r2SCAN+rVV10 predicts that NbCu3S3Se (R3m, #160) has a calculated max. energy gap near E_F of 1.712 eV and a calculated electronic gap between occupied and empty levels of 1.712 eV.
DFT-PBEsol predicts that a neutral Ti-on-Al antisite (next to 3 Al, 1 Cu and 8 Ti) in Ti5Cu2Al3 intermetallic (P-1, #2) (30-atom cell, from the pure elements) has a formation enthalpy of 1.1 eV.
r2SCAN+rVV10 gives Mo3Ni2N (P4132) (remark: doubtful: the average over energy may be far from the value at the Fermi level itself, and can even change the other way) an electronic DOS in a window of about ±0.4 eV centered on the Fermi energy of 0.596 states/eV per atom.
DFT-r2SCAN gives the (10-10) face of La3Pt2CuIn3 intermetallic (P-62m, #189) (13.3 Å film) a work function φ of 2.7 eV.
DFT-PBEsol gives an Al substitutional on Ga in Ti3Zn2Ga intermetallic (C2/m, #12) (1 in 6) an energy of substitution of 0.3 eV.
DFT-r2SCAN gives TiTaNb3 intermetallic (P-1, #2) an electronic DOS in a window of about ±0.4 eV centered on the Fermi energy of 1.353 states/eV per atom.
vdW-DF3-opt2 gives Sc3Au3Zn2Sn (Amm2) an electronic DOS in a window of about ±0.4 eV centered on the Fermi energy of 0.481 states/eV per atom.
DFT-HSE06 predicts that a thin film exposing the (110) face of Mg3Zn2In intermetallic (about 9 Å thick (on the ordered crystal's own axes), with Ag for the outermost Mg) has a work function φ of 4.0 eV.
DFT-r2SCAN predicts that a neutral Sn vacancy in Y3NiGa3Sn2 (P31m) (27-atom cell) has an electronic DOS in a window of about ±0.4 eV centered on the Fermi energy of 0.464 states/eV per atom.
DFT-r2SCAN predicts that a neutral Ag-on-Hf antisite (next to 9 Ag and 1 Pd) in Hf2PdAg3 intermetallic (P4mm, #99) (24-atom cell, from the pure elements) has a formation enthalpy of 0.5 eV.
DFT-HSE06 gives a thin film exposing the (110) face of TiTaMoIr intermetallic (about 9 Å thick, with Ni for the outermost Ir) an electronic DOS in a window of about ±0.2 eV centered on the Fermi energy of 0.547 states/eV per atom.
DFT-r2SCAN predicts that the (10-11) face of β-Pu2O3 (8.5 Å film) (remark: doubtful) has an electronic DOS in a window of about ±0.2 eV centered on the Fermi energy of 0.814 states/eV per atom and a spin polarization near the Fermi level of 99.99 %.
DFT-r2SCAN predicts that a S substitutional on N in titanium zinc nitride (Ti3Zn3N) (Fd-3m, #227) (1 in 4) has an energy of substitution of 1.0 eV.
DFT-HSE06 predicts that a neutral missing Si atom (site 6 of 13) in Ge2Si13C (Cm, #8) (32-atom cell, from the pure elements) (remark: doubtful: it includes the strain energy of another functional's geometry) has a formation enthalpy of 3.9 eV.
MACE-MPA-0 (machine-learned potential) predicts that iron germanide (Fe3Ge2) (R-3m, #166) has a compression modulus of 109 GPa.
DFT-PBEsol predicts that a La substitutional on Ca (next to 6 As and 6 Cu) in calcium copper nickel arsenide (Ca3Cu2Ni2As4) (P-3m1, #164) (1 in 9) has an electronic DOS in a window of about ±0.4 eV centered on the Fermi energy of 0.383 states/eV per atom.
vdW-DF2 gives a neutral Ag-on-Sc antisite in Sc2AgGa intermetallic (P4/mmm, #123) (32-atom cell) an electronic DOS in a window of about ±0.4 eV centered on the Fermi energy of 0.817 states/eV per atom.
HSE12 predicts that the (110) face of Nb8Sn intermetallic (I4/mmm, #139) (13.9 Å film) has a calculated band-gap energy of 0.0 eV.
DFT-HSE06 predicts that the (001) face of sodium silver chloride (NaAg2Cl3) (I4/mmm, #139) (16.4 Å film) has a mean NN distance of 2.782 Å, a geometric slab thickness excluding atomic radii of 14.18 Å and a closest atom–atom distance of 2.746 Å.
DFT-PBEsol gives a neutral missing Ba atom (site 2 of 2) in barium scandium tantalum oxide (Ba3Sc2TaO9) (P-3m1, #164) (30-atom cell) an electronic DOS in a window of about ±0.4 eV centered on the Fermi energy of 0.741 states/eV per atom.
r2SCAN+rVV10 predicts that the (110) face of NiBi2 intermetallic (Pa-3, #205) (6.9 Å film) has a calculated band-gap energy of 0.0 eV.
HISS+SOC gives W2Ga2Al7 intermetallic (C2/m, #12) a calculated band-gap energy of 0.0 eV.
DFT-r2SCAN gives ScPd2Cu intermetallic (P4/mmm, #123) a length of lattice vector a of 4.021 Å and a c of 3.697 Å.
MS-B86bl gives the (100) face of Rh2PtIn intermetallic (I4/mmm, #139) (4.0 Å film) (remark: doubtful: it includes the strain energy of another functional's geometry) a surface energy γ of 1.7 J/m^2.